Computed values

Crystal & Space group & Theory & Result \\
\hline
monoclinic Ca3Ge2Si2 & C2/m & r2SCAN meta-GGA & field gradient Vzz (Ge) 10.7 ×10²¹ V/m²; field gradient's asymmetry (Ge) 1; quadrupole coupling size (Ge) 50.8 MHz; highest NQR line (Ge) 7.74 MHz; field gradient Vzz (Si) 4.09 ×10²¹ V/m²; field gradient's asymmetry (Si) 0.72 \\
trigonal CaMgVF6 & P-31c & r2SCAN+U & field gradient Vzz (Ca) -0.25 ×10²¹ V/m²; field gradient's asymmetry (Ca) 0.00; quadrupole coupling size (Ca) 0.243 MHz; highest NQR line (Ca) 0.052 MHz; field gradient Vzz (Mg) 0.38 ×10²¹ V/m²; field gradient's asymmetry (Mg) 0.00 \\
CaCrFeC2 & I-4m2 & r2SCAN meta-GGA & field gradient Vzz (Ca) -2.59 ×10²¹ V/m²; field gradient's asymmetry (Ca) 0.00; quadrupole coupling size (Ca) 2.55 MHz; highest NQR line (Ca) 0.547 MHz; field gradient Vzz (Cr) 7.36 ×10²¹ V/m²; field gradient's asymmetry (Cr) 0.00 \\
triclinic C16H6CuN8 & P-1 & r2SCAN+rVV10 & field gradient Vzz (Cu) -3.41 ×10²¹ V/m²; field gradient's asymmetry (Cu) 0.75; quadrupole coupling size (Cu) 18.1 MHz; highest NQR line (Cu) 9.87 MHz \\